First-principles data

Q: What does r2SCAN+rVV10 give for (cyclopentadienyl)tris(dimethylamido)zirconium adsorbed on a full inhibitor layer of aniline (bound by aniline → C6H6N* + ½ H2; 2.0 per nm²), less one molecule per cell, on clean W(110) (1.48 nm² of surface per supercell)?
A: The shortest distance from the molecule's N to the surface's W is 2.28 Å, the shortest distance from the molecule's Zr to the surface's W is 3.15 Å, the height of the precursor's Zr above the undisturbed layer's top heavy atom is 0.6 Å and the net Bader charge of the adsorbed molecule is -0.36 e.